According to r2SCAN, the (111) fcc Pd surface (9.0 Å slab) has a DOS near EF (about ±0.2 eV) of 2.058 states/eV per atom.